formula  case  functional  remark  BE w.r.t. interstitial H at 6.3 Å into Ge (BE > 0 if bound, E_F = E_VBM of Ge) [eV]  binding energy relative to interstitial H at a depth of 6.3 Å in the Ge (positive if bound) with the Fermi level at Ge midgap [eV]  energy cost of moving the bound H to an interstitial site 6.3 Å into the Ge when the Fermi level lies at the Ge conduction band minimum (CBM) [eV]
substitutional N on the Ge site with added H near the GeO2/Ge(001) interface  at a depth of 4.0 Å in the Ge from interface 1  HSE06  one site in one model; not checked against measurements  2.17  2.20  1.75